## Ga3ScO6 (Cm)
DFT-LDA results
remark: doubtful
directional harmonic mean hole mass ⟨1/mh*⟩⁻¹: 1.039 m_0

## Sr4IBr7 (Cm), in the Ca4IBr7 lattice
AM05 results
remark: doubtful
directional harmonic mean hole mass ⟨1/mh*⟩⁻¹: 2.117 m_0

## GeSb2S4 (R3m), +1% uniaxial strain along [0001]
DFT-LDA results
remark: doubtful: the gap is so narrow that the bands may be inverted
directional harmonic mean hole mass ⟨1/mh*⟩⁻¹: 0.174 m_0

## InScO3 (P63/mmc), in the ScGaO3 lattice
DFT-LDA results
directional harmonic mean hole mass ⟨1/mh*⟩⁻¹: 1.267 m_0

## AlGa2LuO6 (R3), in the ScGa2AlO6 lattice
DFT (PBEsol) results
directional harmonic mean hole mass ⟨1/mh*⟩⁻¹: 1.775 m_0

## Sr3CdF8 (Pm-3m)
GLLB-SC results
directional harmonic mean hole mass ⟨1/mh*⟩⁻¹: 3.751 m_0

## chalcopyrite SnMgAs2 (I-42d)
WC results
directional harmonic mean hole mass ⟨1/mh*⟩⁻¹: 0.102 m_0
Hill-averaged shear modulus GH: 20.76 GPa
Hill Young's modulus EH: 54.80 GPa
elastic stiffness constant C11: 68.68 GPa
elastic stiffness constant C12: 40.61 GPa

## tetragonal perovskite lead(II) titanate
r2SCAN meta-GGA results
directional harmonic mean hole mass ⟨1/mh*⟩⁻¹: 0.541 m_0

## Ga2Sc5N7 (R-3m), ε_biax = +0.5% in the (0001) plane
DFT (PBE) results
directional harmonic mean hole mass ⟨1/mh*⟩⁻¹: 0.652 m_0
E_strain: 0.727 meV atom⁻¹
⟨σ∥⟩ (tension positive): 2.327 GPa

## SnPtHf (F-43m)
DFT-LDA results
directional harmonic mean hole mass ⟨1/mh*⟩⁻¹: 0.413 m_0

## SnHf2SiO8 (I-4m2)
r²SCAN+rVV10 results
remark: doubtful
directional harmonic mean hole mass ⟨1/mh*⟩⁻¹: 1.473 m_0

## NbPb2ScO6 (P4/mmm)
optB86b-vdW results
remark: doubtful
directional harmonic mean hole mass ⟨1/mh*⟩⁻¹: 0.467 m_0

## silicon(IV) oxide (P6222)
TPSS results
remark: doubtful
directional harmonic mean hole mass ⟨1/mh*⟩⁻¹: 2.963 m_0

## Pb3STe2 (I4/mmm), -1.6% biaxial strain in the (001) plane
DFT (PBE) results
remark: doubtful: the gap is so narrow that the bands may be inverted
directional harmonic mean hole mass ⟨1/mh*⟩⁻¹: 0.108 m_0

## In2GaAlSe6, sheet, +6% biaxial strain in its plane
GLLB-SC results
directional harmonic mean hole mass ⟨1/mh*⟩⁻¹: 0.654 m_0

## cubic perovskite CsCaF3 (Pm-3m), +3% biaxial strain in the (001) plane, other dimensions held
DFT-LDA results
remark: doubtful
directional harmonic mean hole mass ⟨1/mh*⟩⁻¹: 3.700 m_0

## GeHf2N4 (R3m)
DFT-LDA results
directional harmonic mean hole mass ⟨1/mh*⟩⁻¹: 0.817 m_0

## TiZrBa2O6 (Pmm2), ε_biax = -0.5% in the (010) plane
DFT (PBE) results
remark: doubtful
directional harmonic mean hole mass ⟨1/mh*⟩⁻¹: 1.341 m_0

## calcium lanthanum sulphide (I-42d), ε_biax = +2% in the (001) plane, all other strains zero
vdW-DF2 results
directional harmonic mean hole mass ⟨1/mh*⟩⁻¹: 0.857 m_0

## TiGeSi2N4O2 (P1), ε_[010] = +2%, uniaxial
DFT (PBEsol) results
directional harmonic mean hole mass ⟨1/mh*⟩⁻¹: 2.847 m_0
E_strain: 2.212 meV atom⁻¹
uniaxial stress σ (positive in tension): 2.848 GPa

## WBiLiO6 (Imma), in the LiSbWO6 lattice
DFT (PBEsol) results
directional harmonic mean hole mass ⟨1/mh*⟩⁻¹: 2.284 m_0

## ZnCdSe2 (P3m1), +1.5% strain along [0001], no Poisson relaxation
DFT (PBEsol) results
directional harmonic mean hole mass ⟨1/mh*⟩⁻¹: 0.178 m_0
E_strain: 1.681 meV atom⁻¹
uniaxial stress σ (positive in tension): 1.607 GPa

## GeHf5N8 (Pm)
DFT (PBE) results
remark: doubtful
directional harmonic mean hole mass ⟨1/mh*⟩⁻¹: 1.669 m_0

## LaSc2LuO6 (R32)
DFT (PBE) results
directional harmonic mean hole mass ⟨1/mh*⟩⁻¹: 0.812 m_0

## GaScYN3 (P3m1)
DFT (PBE) results
directional harmonic mean hole mass ⟨1/mh*⟩⁻¹: 0.627 m_0

## As4Se3S3, two-dimensional structure
DFT (PBE) results
directional harmonic mean hole mass ⟨1/mh*⟩⁻¹: 0.521 m_0

## NbTaLi2O6 (R3), ε_biax = +1.2% in the (0001) plane
DFT (PBE) results
directional harmonic mean hole mass ⟨1/mh*⟩⁻¹: 1.978 m_0
E_strain: 2.801 meV atom⁻¹
⟨σ∥⟩ (tension positive): 3.594 GPa

## Mn2STe (Pm), +1.5% uniaxial strain along [100], other dimensions held
r²SCAN+rVV10 results
directional harmonic mean hole mass ⟨1/mh*⟩⁻¹: 0.786 m_0
max. atomic spin moment ms: 4.111 μB

## H2CdGeO4 (Pm)
DFT (PBE) results
directional harmonic mean hole mass ⟨1/mh*⟩⁻¹: 1.528 m_0

## alpha-trilithium nitride, ε_biax = -0.5% in the (0001) plane
DFT (PBEsol) results
directional harmonic mean hole mass ⟨1/mh*⟩⁻¹: 1.348 m_0
E_strain: 0.458 meV atom⁻¹
⟨σ∥⟩ (tension positive): -0.824 GPa

## Al2YLaO6 (I-42m)
revTPSS results
remark: doubtful
directional harmonic mean hole mass ⟨1/mh*⟩⁻¹: 1.047 m_0

## TiHfSi2O8 (I-4m2)
DFT (PBEsol) results
directional harmonic mean hole mass ⟨1/mh*⟩⁻¹: 2.188 m_0